r2SCAN meta-GGA gives Hg4Na6Cs (No. 123) a magnetization M of 0.00 Bohr magnetons per atom.
Boltzmann equation in r2SCAN predicts that Zn2Ge2AsP3 (No. 5) has a relative coherence contribution to the lattice thermal conductivity at 300 K (BTE, r2SCAN) of 0.31 %, a max-to-min anisotropy ratio of the phonon thermal conductivity at 300 K from r²SCAN BTE calculations of 1.20, a smallest eigenvalue of the κL tensor at 300 K (r2SCAN-BTE) of 25.76 W/mK, an average relative linewidth ⟨Γ/ω⟩ at 300 K from the r2SCAN phonon Boltzmann equation of 0.70 % and a mean κ_lat at T = 300 K obtained by solving the phonon Boltzmann equation with r2SCAN force constants of 28.03 W/mK.
r2SCAN meta-GGA gives natisite-type TiLi2GeO5 a bulk modulus B0 of 103 GPa.
r2SCAN meta-GGA gives the (10-13) surface of AlHf4N3 (P63/mmc) a surface formation energy of 2.18 J/m2.
Boltzmann equation in r2SCAN+U predicts that Mg2CoV2O8 (Cmce) has a relative contribution of phonon coherences to the lattice thermal conductivity at 300 K (BTE, r2SCAN+U) of 7.02 % and a r2SCAN+U BTE mode-averaged phonon linewidth normalized by frequency at 300 K of 1.62 %.
r2SCAN meta-GGA predicts that a (010)-oriented ZrCuCsSe3 surface (No. 63) has an ionisation energy of 1.57 eV.
r2SCAN meta-GGA predicts that potassium barium phosphate (No. 62) has a calculated density of 4.13 g/cm3, a decomposition energy (negative if stable) of -33 meV atom⁻¹ and an E_coh per atom of 5.41 eV atom⁻¹. When KBaPO4 (Pnma) is measured, the density is 4.14 g/cm³ (Eu-doped).
r2SCAN+U gives Li5Ni2P3O12 (No. 2) an enthalpy of formation of -2.35 eV atom⁻¹.
Boltzmann equation in r2SCAN, with W's mass set to 24.3 gives WMg3N4 (No. 31) (temperature: 300, grain: 20, mass of: W, mass: 24.3) a wave-like tunneling fraction of the lattice thermal conductivity at 300 K from the Boltzmann transport equation in r2SCAN with the mass of one element altered of 0.73 %, a 4-phonon to total scattering rate ratio τ_4ph⁻¹/τ_tot⁻¹ for heat-carrying modes with one element's mass rescaled (phonon BTE, r2SCAN, 300 K) of 2.9 %, a κ-weighted median phonon MFP at 300 K with mass substitution on one element (Boltzmann transport, r2SCAN meta-GGA) of 137.1 nm, an a-axis lattice thermal conductivity κ_lat at 300 K with mass substitution on one element (r2SCAN, phonon BTE) of 44.43 W/mK, a κl,b (300 K, BTE, r2SCAN, mass substitution on one element) of 40.09 W/mK and a r²SCAN Boltzmann transport lattice thermal conductivity κ_lat along c at 300 K with an artificial mass for one element of 47.27 W/mK.
r2SCAN, from the Fermi surface predicts that Ni3InSn2 (P6/mmm) has an average unscreened plasma frequency of 4.46 eV.
r2SCAN, quasi-harmonic to first order gives Mn2MgAs2 (No. 164) a Grüneisen γ (300 K, r²SCAN) of 1.39 and a constant-volume thermal pressure coefficient at 300 K from the r2SCAN functional of 2.78 MPa/K.
r2SCAN meta-GGA predicts that PdNb2S5 (No. 12) has a calculated density of 4.87 g/cm3, a decomposition energy (negative if stable) of 3 meV atom⁻¹, an E_coh per atom of 4.98 eV atom⁻¹ and a density of states at the Fermi energy of 0.26 per eV per atom.